Y2C (space group R-3m), uniaxial strain ∥ [0001]: +1.5% by PBEsol (remark: without LO-TO splitting) => highest zone-center phonon frequency 397 cm-1